Q: What does SCAN give for Ca1 Fe1 P2 Ru1 in #119 (in the SrRuFeP2 lattice)?
A: The DOS within ~0.2 eV of E_F is 0.461 states/eV per atom.

Q: What does WC give for O2 Sb1 in #141 (in the BiO2 lattice)?
A: The DOS within ~0.2 eV of E_F is 0.207 states/eV per atom.

Task: estimate the OFR2 result for Rh1 Ti2 V3 in #166 (in the Hf2V3Rh lattice).
Answer: DOS within ~0.2 eV of E_F 0.622 states/eV per atom

Task: estimate the r2SCAN+SOC result for Al1 Cd4 Hf5 in #123 ((001) in-plane biaxial strain of +1%).
Answer: DOS within ~0.2 eV of E_F 0.847 states/eV per atom

Q: What does DFT-PBEsol give for Co2 Hf1 P2 in #164?
A: The DOS within ~0.2 eV of E_F is 0.790 states/eV per atom.

Task: estimate the optPBE-vdW result for Ba1 Ce1 Co2 O6 in #123 (under 4 GPa pressure).
Answer: DOS within ~0.2 eV of E_F 0.614 states/eV per atom and near-E_F spin polarization -9.28 %

Task: estimate the GAM result for Ca1 Ir1 La2 O6 in #148.
Answer: DOS within ~0.2 eV of E_F 0.522 states/eV per atom, near-E_F spin polarization -97.80 % and maximum atom-resolved spin moment 0.628 μB

Q: What does rMS-RPBEl give for W2TiTa2C5 in R3m (remark: doubtful)?
A: The DOS within ~0.2 eV of E_F is 0.355 states/eV per atom.

Task: estimate the rev-vdW-DF2 result for Nb1 S1 Se5 Ti2 in #156 ((0001) in-plane biaxial strain of +2%).
Answer: DOS within ~0.2 eV of E_F 0.465 states/eV per atom, E_strained − E_unstrained 7.148 meV per atom and mean biaxial stress (tension positive) 2.632 GPa

Q: What does revTPSS give for ordered WGe0.5Sn1.5 in #8 (+2.25% [010]/[001] shear strain)?
A: The DOS within ~0.2 eV of E_F is 0.276 states/eV per atom.

Task: estimate the DFT (LDA) result for Ge1 Os4 P3 Sr2 in #38.
Answer: DOS within ~0.2 eV of E_F 0.395 states/eV per atom

Q: What does DFT-PBEsol give for Al3 Ni4 in #139?
A: The DOS within ~0.2 eV of E_F is 0.619 states/eV per atom.

Task: estimate the DFT-r2SCAN result for TaNb2Si2 in P4/mbm.
Answer: DOS within ~0.2 eV of E_F 0.560 states/eV per atom

Task: estimate the DFT (LDA) result for Ge1 Hf3 Si2 Zr3 in #189 ((11-20) in-plane biaxial strain of +1.5%).
Answer: DOS within ~0.2 eV of E_F 0.664 states/eV per atom

Q: What does DFT-PBEsol give for S5 Sr1 Y4 in #166 (remark: doubtful)?
A: The DOS within ~0.2 eV of E_F is 0.348 states/eV per atom.

Task: estimate the DFT-HSE06 result for Fe6GaMg in P4/mmm (remark: doubtful: it relaxed to a cell whose proportions differ from the given one's by over 8%).
Answer: DOS within ~0.2 eV of E_F 0.364 states/eV per atom, near-E_F spin polarization -35.84 % and maximum atom-resolved spin moment 3.045 μB